First-principles data

formula  symmetry  functional  remark  result  measured
rhombohedral HfTa2SiC3  R3m  SevenNet-l3i5 (machine-learned potential)  -  shear modulus (Hill average) 78.49 GPa; Young's modulus (Hill average) 209.5 GPa; elastic constant C11 414.2 GPa; elastic constant C12 181.6 GPa; elastic constant C13 128.5 GPa; elastic constant C33 262.5 GPa  -
monoclinic NbVPd10  C2/m  PET-OMat-S (machine-learned potential)  -  shear modulus (Hill average) 69.31 GPa; Young's modulus (Hill average) 182.7 GPa; Poisson's ratio (Hill average) 0.318; longitudinal speed of sound in a polycrystal 4.870 km/s; transverse speed of sound in a polycrystal 2.515 km/s; elastic Debye temperature 338.0 K  -
Rb2ScSbTe4  P2/m  r²SCAN  -  shear modulus (Hill average) 18.35 GPa; Young's modulus (Hill average) 45.84 GPa; Poisson's ratio (Hill average) 0.249; longitudinal speed of sound in a polycrystal 3.357 km/s; transverse speed of sound in a polycrystal 1.940 km/s  -
CdGePBi  I212121  PET-OMat-S (machine-learned potential)  -  shear modulus (Hill average) 15.60 GPa; Young's modulus (Hill average) 41.73 GPa; Poisson's ratio (Hill average) 0.337; longitudinal speed of sound in a polycrystal 3.236 km/s; transverse speed of sound in a polycrystal 1.603 km/s; elastic Debye temperature 174.2 K  -
monoclinic Ag2ZnSiSe2Te2  C2  PET-OMAD-S+D3(BJ) (machine-learned potential)  -  shear modulus (Hill average) 15.74 GPa; Young's modulus (Hill average) 43.13 GPa; Poisson's ratio (Hill average) 0.370; longitudinal speed of sound in a polycrystal 3.582 km/s; transverse speed of sound in a polycrystal 1.626 km/s; elastic Debye temperature 186.2 K  -
rhombohedral Ta6Al7  R-3m  PET-OMat-S (machine-learned potential)  -  shear modulus (Hill average) 85.16 GPa; Young's modulus (Hill average) 215.6 GPa; elastic constant C11 280.6 GPa; elastic constant C12 90.58 GPa; elastic constant C13 86.67 GPa; elastic constant C33 290.8 GPa  -
trigonal ordered In0.625Ga0.25Sc0.125N  P3m1  MACE-MPA-0 (machine-learned potential)  -  shear modulus (Hill average) 54.53 GPa; Young's modulus (Hill average) 142.1 GPa; elastic constant C11 196.1 GPa; elastic constant C12 86.83 GPa; elastic constant C13 74.13 GPa; elastic constant C33 221.9 GPa  -
tetragonal Ag7Pd2  I4/mmm  EAM (force field)  -  shear modulus (Hill average) 34.34 GPa; Young's modulus (Hill average) 93.36 GPa; elastic constant C11 177.6 GPa; elastic constant C12 65.30 GPa; elastic constant C13 95.86 GPa; elastic constant C33 128.3 GPa  -
tetragonal LiSr2AuO4  P4/mmm  PBEsol  -  shear modulus (Hill average) 50.31 GPa; Young's modulus (Hill average) 128.7 GPa; elastic constant C11 243.1 GPa; elastic constant C12 56.87 GPa; elastic constant C13 32.75 GPa  -
orthorhombic Cu5Co6Ga  Cmmm  MACE-MPA-0 (machine-learned potential)  -  shear modulus (Hill average) 67.95 GPa; Young's modulus (Hill average) 178.4 GPa; Poisson's ratio (Hill average) 0.313; longitudinal speed of sound in a polycrystal 5.301 km/s; transverse speed of sound in a polycrystal 2.767 km/s; elastic Debye temperature 407.7 K  -
tetragonal CO2  P42/mnm  rVV10  -  shear modulus (Hill average) 4.58 GPa; Young's modulus (Hill average) 11.92 GPa; elastic constant C11 11.36 GPa; elastic constant C12 8.70 GPa; elastic constant C13 8.88 GPa  CO2 (solid, Pa-3): Young's modulus = 13.12 GPa (80 K)
Ni8As2P  C2/m  MACE-MPA-0 (machine-learned potential)  -  shear modulus (Hill average) 42.85 GPa; Young's modulus (Hill average) 119.1 GPa; Poisson's ratio (Hill average) 0.390; longitudinal speed of sound in a polycrystal 5.318 km/s; transverse speed of sound in a polycrystal 2.261 km/s; elastic Debye temperature 335.1 K  -
monoclinic PbLaFeSnO6  Pc  r²SCAN  not the ground state  shear modulus (Hill average) 71.07 GPa; Young's modulus (Hill average) 186.9 GPa; largest spin moment on one atom 4.047 μB; Poisson's ratio (Hill average) 0.315; longitudinal speed of sound in a polycrystal 5.758 km/s; transverse speed of sound in a polycrystal 2.994 km/s  -
monoclinic PtCoAl  C2/m  MACE-MPA-0 (machine-learned potential)  -  shear modulus (Hill average) 62.36 GPa; Young's modulus (Hill average) 168.8 GPa; Poisson's ratio (Hill average) 0.353; longitudinal speed of sound in a polycrystal 4.861 km/s; transverse speed of sound in a polycrystal 2.314 km/s; elastic Debye temperature 326.6 K  -
Sn2ZrGe3Se12  P1  MACE-MPA-0 (machine-learned potential)  -  shear modulus (Hill average) 8.34 GPa; Young's modulus (Hill average) 20.20 GPa; Poisson's ratio (Hill average) 0.210; longitudinal speed of sound in a polycrystal 2.242 km/s; transverse speed of sound in a polycrystal 1.358 km/s; elastic Debye temperature 143.1 K  -
rhombohedral Pt4Cu3  R3  MEAM (force field)  -  shear modulus (Hill average) 47.48 GPa; Young's modulus (Hill average) 132.2 GPa; elastic constant C11 283.3 GPa; elastic constant C12 174.9 GPa; elastic constant C13 157.3 GPa; elastic constant C33 285.4 GPa  -